Computed values

1. GaAlO₃ (gallium aluminum oxide) (space group R32), neutral Ga vacancy (V(Ga)), periodic cell with 40 atoms: DFT (PBEsol) net spin magnetic moment per cell 3 μB, maximum local spin moment 0.380 μB
2. B2 BeCo, Be-site As (As(Be)), 1 in every 16 substituted: DFT-LDA (remark: doubtful) net spin magnetic moment per cell 2.28 μB
3. In3GaTeSe3 (space group P3m1), Si substituting for In (next to 1 In and 3 Se), 16.7% Si: PBE+rVV10L (remark: doubtful) net spin magnetic moment per cell 0.184 μB, maximum local spin moment 0.040 μB
4. HfGeO₄ (hafnium germanate) (space group I4₁/a), Hf-site Nb (Nb(Hf)), 1 in every 4 substituted: DFT-LDA net spin magnetic moment per cell 1 μB, maximum local spin moment 0.498 μB
5. Cs₂LiIrC₆N₆ (space group Fm-3m), neutral N vacancy (V(N)), periodic cell with 32 atoms: DFT (PBEsol) net spin magnetic moment per cell 1 μB, maximum local spin moment 0.471 μB
6. intermetallic NbCoSn (space group I-4m2), Co-site Pt (Pt(Co)), doped at 1 in 8, biaxially strained by -1.5% in the (001) plane: DFT (PBE) (remark: doubtful) net spin magnetic moment per cell 0.313 μB, maximum local spin moment 0.045 μB
7. Al₂O₃ (alumina) (space group R3m), O-site N (N(O)) (site 2 of 3), biaxial ε_∥ = -2% on (0001), 8.33% N: r2SCAN meta-GGA net spin magnetic moment per cell 1 μB, maximum local spin moment 0.267 μB
8. ScInY₂O₆ (scandium indium yttrium oxide) (space group R3), Y-site Zn (Zn(Y)) (site 2 of 2), dopant: Zn, 12.5%: DFT (PBEsol) net spin magnetic moment per cell 1 μB, maximum local spin moment 0.110 μB
9. ordered Sn₀.₅Si₀.₅O₂ (space group P-42₁m), neutral Si vacancy (V(Si)), periodic cell with 24 atoms: PBE+D3(BJ) net spin magnetic moment per cell 3.985 μB, maximum local spin moment 0.610 μB
10. ordered MgGe₀.₅Si₀.₅O₃ (space group R3), Ge-site Bi (Bi(Ge)), 1 in every 4 substituted: DFT (PBE) net spin magnetic moment per cell 1 μB, maximum local spin moment 0.173 μB
11. M'-type yttrium tantalate, O-site N (N(O)) (3-fold site), dopant: N, 3.12%: DFT (PBE) net spin magnetic moment per cell 1 μB, maximum local spin moment 0.544 μB
12. ordered AlTa₀.₂₅Nb₀.₇₅O₄ (space group Immm), neutral Al vacancy (V(Al)) (site 1 of 2), periodic cell with 24 atoms: r2SCAN meta-GGA net spin magnetic moment per cell 2.999 μB, maximum local spin moment 0.433 μB
13. MgTiO₃ (magnesium titanate), neutral Ti on the Mg site (Ti(Mg)) in a sheet, periodic cell with 30 atoms: WC net spin magnetic moment per cell 2 μB, maximum local spin moment 0.704 μB
14. ordered LuTa₀.₅Nb₀.₅O₄ (space group P2), O-site P (P(O)) (site 2 of 4), 1 in every 16 substituted: DFT (PBEsol) net spin magnetic moment per cell 1 μB, maximum local spin moment 0.709 μB
15. GeC₇ (space group P-43m), neutral interstitial H (Hᵢ), periodic cell with 64 atoms: r2SCAN meta-GGA net spin magnetic moment per cell 1 μB, maximum local spin moment 0.276 μB
16. alpha-sodium disulfide (space group P-62m), S-site Cl (Cl(S)) (site 2 of 2), dopant: Cl, 16.7%: DFT (PBE) (remark: doubtful) net spin magnetic moment per cell 0.200 μB, maximum local spin moment 0.081 μB
17. ordered In₀.₂₅Ga₀.₇₅N (space group P3m1), Ga-site Mn (Mn(Ga)) (site 2 of 3), dopant: Mn, 16.7%: DFT (PBE) net spin magnetic moment per cell 3.931 μB, maximum local spin moment 3.385 μB
18. thortveitite-type magnesium pyroarsenate, As-site Si (Si(As)), 1 in every 6 substituted: WC net spin magnetic moment per cell 1 μB, maximum local spin moment 0.395 μB
19. Cs₂AgYCl₆ (cesium silver yttrium chloride) (space group I4/mmm), Cl-site Se (Se(Cl)), 1 in every 18 substituted: DFT (PBE) net spin magnetic moment per cell 1 μB, maximum local spin moment 0.835 μB
20. SbPO₅ (space group C2/c), O-site N (N(O)) (site 3 of 3), 1 in every 20 substituted: DFT-LDA net spin magnetic moment per cell 1 μB, maximum local spin moment 0.463 μB
21. MgZnO2 (space group R-3m), Au substituting for Zn, under -1.5% of biaxial strain in the (0001) plane ({111} on the underlying cubic axes), 25% Au: r2SCAN meta-GGA net spin magnetic moment per cell 1 μB, maximum local spin moment 0.497 μB
22. HgSnCO (space group R3m), neutral Hg vacancy (V(Hg)), periodic cell with 64 atoms: PBE+D3(BJ) (remark: doubtful: the moment doesn't fit the electron count, so bands are partly filled on this k-mesh) net spin magnetic moment per cell 1.164 μB, maximum local spin moment 0.398 μB
23. Sc₂Ge₂Te₅ (space group P-3m1), Sc-site Hf (Hf(Sc)), 1 in every 8 substituted: DFT (PBE) (remark: doubtful) net spin magnetic moment per cell 0.325 μB, maximum local spin moment 0.134 μB
24. InGa₂P₃ (indium gallium phosphide) (space group P2₁), neutral In vacancy (V(In)), periodic cell with 24 atoms: DFT-LDA (remark: doubtful) net spin magnetic moment per cell 0.000 μB, maximum local spin moment 0.000 μB
25. SrCu2O2 (space group I41/amd), F substituting for O, 12.5% F: PBE+D3(BJ) net spin magnetic moment per cell 0.920 μB, maximum local spin moment 0.126 μB
26. ordered W₀.₅Mo₀.₅SSe (space group P-6m2), W-site Sb (Sb(W)), dopant: Sb, 11.1%: PBE+D3(BJ) (remark: doubtful: the moment doesn't fit the electron count, so bands are partly filled on this k-mesh) net spin magnetic moment per cell 0.611 μB, maximum local spin moment 0.040 μB
27. ZrHf3O8 (space group P2/m), N substituting for O (site 3 of 4), 1 in 16: DFT (PBE) net spin magnetic moment per cell 1 μB, maximum local spin moment 0.609 μB
28. NaScZn₄N₄ (sodium scandium zinc nitride) (space group P2/m), neutral Zn vacancy (V(Zn)) (4-fold site), periodic cell with 30 atoms: r2SCAN+D3(BJ)-ATM (remark: doubtful: the moment doesn't fit the electron count, so bands are partly filled on this k-mesh) net spin magnetic moment per cell 0.914 μB, maximum local spin moment 0.365 μB
29. K2HgO2 (space group I4/mmm), Sb substituting for Hg, 1 in 5: PBE+D3(BJ) net spin magnetic moment per cell 1 μB, maximum local spin moment 0.415 μB
30. Ge₂SiN₄ (space group Pm), Ge-site Al (Al(Ge)) (site 3 of 4), 1 in every 12 substituted: DFT (PBE) (remark: doubtful: the moment doesn't fit the electron count, so bands are partly filled on this k-mesh) net spin magnetic moment per cell 0.778 μB, maximum local spin moment 0.132 μB
31. ordered Hf₀.₅Zr₀.₅GeO₄ (space group I-4), neutral Ge vacancy (V(Ge)) (site 2 of 2), periodic cell with 24 atoms: DFT-LDA net spin magnetic moment per cell 3.999 μB, maximum local spin moment 0.569 μB
32. GaP (gallium phosphide), neutral P vacancy (V(P)), periodic cell with 32 atoms: DFT-LDA (remark: doubtful) net spin magnetic moment per cell 0.283 μB, maximum local spin moment 0.021 μB